First-principles data

Q: What does PBEsol give for KClF₂ (space group R3̄m)?
A: The effective mass of electrons is 1.75 m₀.

Task: estimate the PBEsol result for PbSnCl₄ (space group C2/m).
Answer: effective mass of electrons 0.78 m₀

Task: estimate the PBE result for SbGa₄PAs₄ (space group Cm) (remark: doubtful: the gap is so narrow that the bands may be inverted).
Answer: effective mass of electrons 0.23 m₀

Q: What does vdW-DF-C09 give for Sr2SeSO2 (space group Cc)?
A: The effective mass of electrons is 0.71 m₀.

Task: estimate the PBE+D3(BJ) result for BiSb₃Se₃Te₃ (space group R3m) (remark: doubtful: the gap is so narrow that the bands may be inverted).
Answer: effective mass of electrons 0.17 m₀

Q: What does r2SCAN give for GaAl₂InO₆ (space group R3) (+1.5% shear deformation between [11̄00] and [0001]) (remark: doubtful: the differences between the cells may be largely numerical noise or rounding)?
A: The effective mass of electrons is 0.32 m₀.

Q: What does r2SCAN give for Ti₂SiGeO₈ (space group Immm) ((001) in-plane biaxial strain of +0.5%)?
A: The effective mass of electrons is 0.74 m₀.

Task: estimate the rev-vdW-DF2 result for PbBeS₂ (space group P3m1).
Answer: effective mass of electrons 0.48 m₀

Task: estimate the RPBE result for SrCaTiSnO₆ (space group Pmm2) (remark: doubtful).
Answer: effective mass of electrons 1.76 m₀

Task: estimate the r2SCAN result for ordered In₀.₅Al₀.₅Sb (space group R3m) (under uniaxial strain of -2% in the [0001] direction).
Answer: effective mass of electrons 0.06 m₀

Q: What does PBE give for SrPbHfTiO6 (space group Pmm2) (-1.2% uniaxial strain along [100]) (remark: doubtful)?
A: The effective mass of electrons is 0.80 m₀.

Q: What does PBEsol give for Pb₂Hg₃SeTe₄ (space group Imm2)?
A: The effective mass of electrons is 0.15 m₀.

Task: estimate the PBEsol result for SnGe2N4 (space group Imma) (+2% biaxial strain in the (001) plane, other dimensions held).
Answer: effective mass of electrons 0.12 m₀

Task: estimate the PBE result for HfZrTi₂O₈ (space group Pm).
Answer: effective mass of electrons 1.05 m₀

Q: What does PBEsol give for CaSrSn₂O₆ (space group P4/mmm)?
A: The effective mass of electrons is 0.21 m₀.

Q: What does PBE give for ordered Hf₀.₂₅Ti₀.₇₅O₂ (space group Cm)?
A: The effective mass of electrons is 0.77 m₀.